Al7P5Se3 [P3m1, #156] by r²SCAN+rVV10 → cell volume per atom 21.8 Å³/atom
VTc2Ga [Fm-3m, #225] by r²SCAN+rVV10 → E_form -0.32 eV per atom
CuMg2ScTe4 (213) [I-4, #82] by r²SCAN+rVV10 (remark: may be polar) → surface energy 0.54 J/m2
K2PaTaO6 [Fm-3m, #225] by derived from HSE06, and from the study of self-trapping (r²SCAN, with the carrier's self-interaction removed), with any spin-orbit correction → calculated bandgap with any SOC correction, minus the depth of the electron polaron level 2.92 eV
Hf8Zr8Hg8C12O [P3m1, #156], ISPIN = 1 by DFT (r2SCAN) → E_form -0.87 eV per atom
ScGaN2 [Pna21, #33] by DFT (r2SCAN) → bulk modulus 164 GPa
Sn3O4 [P21/c, #14] by hybrid DFT (HSE06) → calculated direct gap E_g^dir 2.28 eV
Ti24N31 [C2/m, #12] by DFT (r2SCAN) → magnetization M 0.00 μB/atom